Calculated properties

| crystal | case | method | remark | ¹⁷O quadrupolar coupling constant C_Q [MHz] |
|---|---|---|---|---|
| underdense amorphous InGaZnO₄ of density 5.53 g/cm³ | O atom (bonded to 1 In, 1 Ga and 1 Zn; 3.60 Å from the defect) at an O vacancy holding two H (charge +2; as one H on metal and a hydroxyl; the missing O was bonded to 1 Ga and 2 Zn; nearest metals Ga at 2.1 Å, Zn at 2.2 Å, Zn at 2.5 Å, Zn at 3.3 Å and Ga at 3.9 Å) | HSE06 on r²SCAN geometries | such values missed their lab check; a learned potential made the glass | 5.81 |